* Y7H2O7F5 (R3): r2SCAN computed Eg 4.40 eV
* Ag₃₂PoS₈O₃₂Te₇ (R3, rhombohedral): r²SCANh computed Eg 1.82 eV
* Hg (R-3m): r2SCAN computed Eg 0.00 eV; vs experiment: band gap = 0 eV (solid, a metal, no gap)
* Hf₅U₂Th₂P₁₀ (P-1, triclinic): r2SCAN computed Eg 0.00 eV
* Zr₃Li₂N₄ (P-3m1, trigonal): r2SCAN computed Eg 0.00 eV
* Ni₂Co₉Si₂₆ (P-3m1, trigonal): r2SCAN computed Eg 0.00 eV
* orthorhombic-I ZrO2 (Pbca): r2SCAN computed Eg 4.28 eV; vs experiment: ZrO2 (phase not stated): band gap = 5.8 eV
* Cu24As7PoS31Cl (Cm): r²SCANh computed Eg 0.75 eV
* PtBa (P6₃/mmc, hexagonal): r2SCAN computed Eg 0.00 eV
* TiBaSiO₅ (P2₁/c, monoclinic): HSE06 computed Eg 5.26 eV
* Sc₃Li₂RbO₆ (P-3m1, trigonal): HSE06 computed Eg 5.06 eV
* TiTmGe (P4/nmm, tetragonal): r2SCAN (remark: 4f levels left out) computed Eg 0.00 eV